Calculated properties

crystal; space group; case; method; remark; substitution energy [eV]
4H-SiC; P63mc; B substituting for C (site 2 of 2), 1 in 16; rSCAN; doubtful; 2.39
Cd2GeAs4; Pnma; Sb substituting for Cd, 1 in 8; r2SCAN meta-GGA; doubtful; 1.68
Zr5Te6; P-3m1; P substituting for Te (site 3 of 3), 1 in 18; DFT-LDA; doubtful: it includes the strain energy of another functional's geometry; -0.07
Co2Ga2Ge; P-3m1; point defect Sn_Ga, 1 in 12; DFT (PBEsol); -; 0.47
Ca5P8; C2/m; K substituting for Ca (site 1 of 3), 1 in 10; vdW-DF3-opt2; -; 2.68
Pb5Zn5Se8Te2; P1; point defect S_Se (site 8 of 8), 1 in 16; BEEF-vdW; doubtful: it includes the strain energy of another functional's geometry; -0.08
CsCl-type CsAu; Pm-3m; Cu substituting for Au, 1 in 16; PET-MAD-S 1.6 (machine-learned potential); -; 1.73
YSc2Pt9; P4/mmm; point defect Mn_Sc, 1 in 4; DFT (PBEsol); -; 3.31
clausthalite (PbSe); -; point defect Y_Pb, 1 in 16; r2SCAN+SOC; doubtful; -3.44
CdZn2S3; Imm2; Ag substituting for Cd, 1 in 5; r2SCAN+D3(BJ); -; 2.23
orthorhombic SnS; Pnma; point defect Cd_Sn, 1 in 16; HSE06 hybrid DFT; -; 0.09
Al2B4N5As; R3; point defect Zn_Al (site 2 of 2), 1 in 8; optPBE-vdW; doubtful: it includes the strain energy of another functional's geometry; 3.48